DFT results

Formula  Symmetry  System  Functional  Remark  Substitution energy [eV]
ordered Zr<sub>0.75</sub>Ti<sub>0.25</sub>Si  No. 6  substitutional Al impurity at the Si site (Al<sub>Si</sub>) (site 2 of 4), 1 in 16  MACE-MPA-0 (machine-learned potential)  -  0.9
TiTaAl<sub>6</sub>  No. 65  substitutional Sc impurity at the Ti site (Sc<sub>Ti</sub>), 1 in 4  GGA-PBEsol  -  0.2
Ba<sub>2</sub>SrHf<sub>3</sub>O<sub>9</sub>  No. 65  substitutional N impurity at the O site (N<sub>O</sub>) (site 4 of 4), 1 in 18  GGA-PBE  -  5.4
CdCl2  -  Se substituting for Cl in a sheet, 1 in 24  r²SCAN  -  2.7
HfSnS<sub>4</sub>  No. 156  substitutional Sc impurity at the Hf site (Sc<sub>Hf</sub>), 1 in 4  DFT-LDA  doubtful: it includes the strain energy of another functional's geometry  0.4
ScGa<sub>2</sub>AlO<sub>6</sub>  No. 146  substitutional Sn impurity at the Al site (Sn<sub>Al</sub>), 1 in 4  GGA-PBE  doubtful: it includes the strain energy of another functional's geometry  6.0
GeBi<sub>2</sub>Sb<sub>2</sub>Te<sub>7</sub>  No. 156  substitutional Br impurity at the Te site (Br<sub>Te</sub>) (site 2 of 7), 1 in 21  DFT-LDA  doubtful: it includes the strain energy of another functional's geometry  -0.3
diplatinum silicide  No. 157  substitutional Pd impurity at the Pt site (Pd<sub>Pt</sub>) (11-fold site), 1 in 18  r²SCAN  doubtful: it includes the strain energy of another functional's geometry  -0.4
Ga<sub>2</sub>AlAs<sub>3</sub>  No. 44  substitutional Sn impurity at the As site (Sn<sub>As</sub>) (next to 1 Al and 3 Ga), under +0.75% of biaxial strain in the (001) plane, 1 in 15  DFT-LDA  doubtful: it includes the strain energy of another functional's geometry  1.6
Ta2WMoC4  C2  P substituting for C (next to 2 Mo, 3 Ta and 1 W), 1 in 12  PET-OMAD-S (machine-learned potential)  -  0.0
In2AlSb3  I-4m2  Ga substituting for Al, 1 in 5  MACE-MPA-0 (machine-learned potential)  -  0.0
TaVC<sub>2</sub>  No. 166  substitutional W impurity at the Ta site (W<sub>Ta</sub>), 1 in 7  optB86b-vdW  doubtful: it includes the strain energy of another functional's geometry  1.5
Ba<sub>5</sub>Al<sub>5</sub>Pb  No. 187  substitutional Sr impurity at the Ba site (Sr<sub>Ba</sub>) (5-fold site), 1 in 15  r²SCAN  -  0.0
ordered CuGa<sub>0.5</sub>In<sub>0.5</sub>O<sub>2</sub>  No. 164  substitutional Zn impurity at the In site (Zn<sub>In</sub>), 1 in 4  AM05  doubtful: it includes the strain energy of another functional's geometry  0.5
WMoS3Te  P3m1  Se substituting for S (site 1 of 3), 1 in 12  r²SCAN+D3(BJ)  -  0.5
YSc<sub>2</sub>AlN<sub>4</sub>  No. 10  substitutional Ga impurity at the Al site (Ga<sub>Al</sub>), 1 in 4  PET-OMat-S (machine-learned potential)  -  1.8
ordered Hf<sub>0.5</sub>Ti<sub>0.5</sub>SSe  No. 6  substitutional N impurity at the S site (N<sub>S</sub>) (next to 2 Hf and 1 Ti), 1 in 8  SevenNet-l3i5 (machine-learned potential)  doubtful: it includes the strain energy of another functional's geometry  0.7
SnPtSe4  P2/m  Bi substituting for Se (next to 1 Pt and 2 Sn), 1 in 16  GGA-PBEsol  doubtful: it includes the strain energy of another functional's geometry  1.0
HfWO<sub>4</sub>  No. 65  substitutional Ta impurity at the W site (Ta<sub>W</sub>), 1 in 4  PET-OMAD-S (machine-learned potential)  -  -3.2
PbCdSSe  R3m  Sb substituting for Pb, 1 in 7  GGA-PBEsol  doubtful  1.0
Nb4As3P  C2  Se substituting for As (site 2 of 2), 1 in 12  GGA-PBE  -  0.0
beta-Si3N4  P63/m  Sb substituting for Si, 1 in 12  PBE+D3(BJ)  doubtful: it includes the strain energy of another functional's geometry  7.0
TiVTe<sub>4</sub>  -  substitutional Sb impurity at the Te site (Sb<sub>Te</sub>) (next to 1 Ti and 2 V) in a sheet, 1 in 24  GGA-PBEsol  -  0.9
BaMg<sub>2</sub>Tl  No. 225  substitutional Hg impurity at the Tl site (Hg<sub>Tl</sub>), 1 in 8  GGA-PBE  doubtful: it includes the strain energy of another functional's geometry  -0.6